At the DFT (PBEsol) level, ordered CuScS₀.₅Te₁.₅ [C2] shows a lowest optical phonon frequency at Γ (imaginary shown as negative) of 68.07 cm^-1. At the PET-OMat-S (machine-learned potential) level, C49 ZrSi₂ (+1.5% uniaxial strain along [100]) shows a lowest optical phonon frequency at Γ (imaginary shown as negative) of 142.1 cm^-1. At the DFT (PBEsol) level, Rb2SeI4 [I4/mmm] (on the lattice of K2SeI4) shows a lowest optical phonon frequency at Γ (imaginary shown as negative) of 19.14 cm^-1, an average high-frequency dielectric constant of 4.691 and a zero-frequency electronic refractive index (directional average) of 2.166. According to r2SCAN meta-GGA, ordered InP₀.₇₅As₀.₂₅ [P3m1] (+1.6% uniaxial strain along [0001]) has a lowest optical phonon frequency at Γ (imaginary shown as negative) of 41.12 cm^-1.